Calculations on the etch step (*O)2Si(OH)2 + HCOOH(g) → (*O)Si(OCHO)(OH)2 + *OH (HCOOH breaking the Si-O back bond; once the site has reacted with 1 H2O) on single-silanol-terminated (101) surface of α-cristobalite SiO2 with a hydroxyl density of 4.9 nm⁻² (1.63 nm² cell) with r2SCAN+rVV10 yield a new Si-O bond length in the product of 1.66 Å and a new O-H bond length in the product of 0.98 Å.

Calculations on Mo(CO)6 adsorbed on a full inhibitor layer of trimethoxy(propyl)silane (bound by Si(nPr)(OMe)3 → SiC5H13O2* + CH2O* + ½ H2; 2.0 per nm²), less one molecule per cell, on bare W(110) (1.48 nm² cell) with rev-vdW-DF2//r2SCAN+rVV10 (remark: not checked against measurements; the reference layer relaxed to a lower form) yield an adsorption energy of the intact molecule, negative when bound of -0.62 eV.

Calculations on the reaction N-H* + Hf(NMe2)4 → N-Hf(NMe2)3* + HNMe2 (Hf(NMe2)4 = tetrakis(dimethylamido)hafnium) at a full inhibitor layer of trichloro(propyl)silane (bound by Si(nPr)Cl3 + H* → SiC3H7Cl2* + HCl; 2.6 per nm²), less one molecule per cell, on amorphous Si3N4 surface with 4.3 NH2 nm⁻² and 4.3 NH nm⁻² (1.16 nm² cell) with ωB97M-V//r2SCAN+rVV10 (remark: not checked against measurements; its edge-sharing tetrahedra may be unusually reactive; one patch of a glass that a learned potential made; the slab has a lower form) yield a ΔE‡ relative to the separated reactants of 0.31 eV, an activation barrier relative to the adsorbed state of 1.03 eV, an increase in TS energy caused by the inhibitor, relative to the uninhibited surface, each at its best site of 1.30 eV, a reaction energy to the adsorbed products, relative to the separated reactants of -0.27 eV and a net reaction energy with reactants and products at infinite separation of -0.10 eV.

Calculations on an O atom (bonded to 3 In and 1 Ga; 3.54 Å from the defect) at interstitial H (charge +1; as a hydroxyl; nearest metals Zn at 2.3 Å, Zn at 2.4 Å, Zn at 2.5 Å, In at 2.5 Å and In at 2.7 Å) in amorphous InGaZnO4 with LAK on r2SCAN geometries (remark: such values missed their lab check; a learned potential made the glass) yield a ¹⁷O NMR quadrupolar coupling parameter C_Q of 2.04 MHz.